First-principles data

| compound | symmetry | theory | result |
|---|---|---|---|
| Mg3Zr3Sc intermetallic | Cmcm, no. 63 | SOGGA11 | D(E) averaged from about 0.4 eV below to about 0.4 eV above EF 0.761 states/eV per atom; energy of mixing ΔE_mix (reference states: Mg3Zr4 and Mg3Sc4, both in space group I4/mmm) -8.669 meV/atom |
| Sr2Au4InGa3 intermetallic | P-4m2, no. 115 | PBEsol | D(E) averaged from about 0.4 eV below to about 0.4 eV above EF 0.441 states/eV per atom |